Computed values

Task: estimate the r2SCAN+rVV10 result for wurtzite ZnS with Mg on 41.7% of the cation sites (stress-free, one quasi-random Zn28Mg20S48 cell).
Answer: mean Born effective charge of zinc at right angles to the c axis 1.92 e, mean Z*_∥(Zn), parallel to c 1.99 e, mean Born effective charge of magnesium at right angles to the c axis 1.91 e, mean Z*_∥(Mg), parallel to c 2.02 e, mean Born effective charge of sulfur at right angles to the c axis -1.92 e and mean Z*_∥(S), parallel to c -2.00 e